Simulation summary

When the (311) facet of BeCr₂S₄ [Fd-3m, No. 227] is calculated with r2SCAN (remark: may be polar), the surface energy σ is 0.98 J/m^2.

When the (101) facet of Ta₂Nb₆O [I4/mmm, No. 139] is calculated with r2SCAN, the work function φ is 4.44 eV.

We ran r2SCAN on the (0001) surface of Co2Al2Si [P-3m1] (no spin) and found that its surface energy σ is 1.99 J/m^2.

We ran r²SCAN+rVV10 on Ga₃Mo₄Se₁₀S [P321, No. 150] and found that its volume per atom is 22.2 Å³/atom.

We ran r2SCAN on Cs₃In₂As₃ [Cmme, No. 67] and found that its magnetization M is 0.00 μB per atom.

We ran r2SCAN on the (110) surface of YB6 [Pm-3m] and found that its work function φ is 3.82 eV. Experimentally, YB6 (Pm-3m) has a work function of 2.22 eV (extrapolated to 0 K; increases linearly with temperature, thermionic emission).

We ran r²SCAN, Reuss's bound at 300 K on ordered Sn₀.₇₅Ge₀.₂₅O₂ [Immm, No. 71] and found that its B_R (300 K, r2SCAN) is 199.8 GPa.

When HfSiOTe₃ [Cmmm, No. 65] is calculated with r2SCAN, the low-frequency dielectric constant is 19.3.

When LaY₃Rh₃PtSbTe₃ [R3m, No. 160] (temperature: 600, bands: hse06, carriers: holes, doping: 19) is calculated with perturbation theory (r²SCAN), the electronic contribution to the dielectric constant as entered in AMSET is 16.9.

We ran r2SCAN on CsSrLaNi6P6 [P4/nmm] and found that its formation enthalpy is -0.83 eV/atom.

We ran r2SCAN on ZnSi2Se [R3m] and found that its magnetization M is 0.00 μB per atom.

When BaSrHgSn [P4/nmm, No. 129] (temperature: 300, bands: hse06, carriers: holes, doping: 19) is calculated with strained cells' stresses (r²SCAN), the longitudinal modulus M passed to AMSET is 60 GPa.

We ran r2SCAN on the (10-10) facet of γ-MoC and found that its surface energy σ is 3.10 J/m^2.

We ran r2SCAN on NaCaTa2O6 [Pmn21] and found that its magnetization M is 0.00 μB per atom.

When SrV₂O₄ [C222₁, No. 20] is calculated with r²SCAN+U, the ρ is 5.33 g/cc and the ΔE vs. competing phases is 27 meV atom⁻¹.

When Bi2O3 [Pbcn] is calculated with r²SCANh, the formation enthalpy is -1.20 eV/atom. In the lab, Bi2O3 (P21/c) shows a formation enthalpy of -577 kJ/mol (298 K).